PBE predicts that Ta2TiVSi4 (space group P2/m) has an electronic density of states near the Fermi level (within about 0.2 eV) of 0.677 states/eV per atom. LDA predicts that ordered PbS0.5Se0.5 (space group #166) has a heat of formation of -0.56 eV per atom.